| Compound | Symmetry | System | Functional | Remark | Calculated energy gap [eV] |
|---|---|---|---|---|---|
| Al3W6NbTa2 | Immm, #71 | - | hybrid DFT (HSE06) | doubtful: it relaxed to a cell whose proportions differ from the given one's by over 8% | 0.0 |
| Mo4Rh5Zn | P4/mmm | (101) surface, 5.4 Å film | DFT (PBEsol) | - | 0.0 |
| In8Cu2AuAg | I4/mmm, #139 | - | HSE12+SOC | - | 0.0 |
| BiSbTe3 | R3m | sheet, 2 layers | hybrid DFT (HSE06) | - | 0.8 |
| Pt2RhB | Pmmn, #59 | - | DFT (r2SCAN) | - | 0.0 |
| AuKS3 | C2/c, #15 | (001) surface plane, t_film = 6.9 Å | hybrid DFT (HSE06) | - | 3.0 |
| TiP2S6 | R3, #146 | - | DFT-LDA | - | 1.2 |
| CaGe2P2 | R-3m | sheet, 2 layers | r2SCAN+rVV10 | - | 0.0 |
| In3GaTe2Se2 | Pm | sheet, 1 layer | HSE06+D3 | - | 1.9 |
| WV2IrO8 | Imm2 | (010) surface, 9.9 Å film | HISS | - | 0.0 |
| PtCaH4 | Immm, #71 | (110) surface plane, t_film = 12.0 Å | hybrid DFT (HSE06) | - | 2.5 |
| ZnRu5Ta4 | P4/mmm, #123 | (110) surface plane, t_film = 4.5 Å | HSE12 | - | 0.0 |